Computed values

At the r²SCAN level, Eu₂BeZnSi₂ (Pmmn) shows a density of 5.77 g/cm³, an energy above competing phases of 16 meV/atom, a cohesive energy of 3.68 eV/atom and a states at Fermi level of 0.76 per eV per atom.

According to r²SCAN, Co2P-type MnFeP has a density of 6.78 g/cm³, an energy above competing phases of 36 meV/atom, a cohesive energy of 4.26 eV/atom and a states at Fermi level of 0.19 per eV per atom.

At the r²SCAN level, LiNiCuSn (F4̄3m) shows a density of 7.47 g/cm³, an energy above competing phases of 68 meV/atom, a cohesive energy of 3.52 eV/atom and a states at Fermi level of 0.39 per eV per atom.

According to r²SCAN, LiVN₂ (Cc) has a density of 3.98 g/cm³ and a cohesive energy of 4.94 eV/atom.

According to r2SCAN+rVV10, Rb2MgSnSe4 (I-42m) has a density of 4.44 g/cm³, an energy above competing phases of -17 meV/atom and a cohesive energy of 3.40 eV/atom.

At the r2SCAN+U level, KCrCl3 (Pnma) shows a density of 2.65 g/cm³ and an energy above competing phases of -5 meV/atom.

At the r²SCAN level, NiCoSe₂ (P3̄m1) (spin polarisation off) shows a density of 7.71 g/cm³, a cohesive energy of 3.79 eV/atom and a states at Fermi level of 0.77 per eV per atom.

According to r²SCAN, NaCrS (P4/nmm) has a density of 3.28 g/cm³, a cohesive energy of 3.29 eV/atom and a states at Fermi level of 0.037 per eV per atom.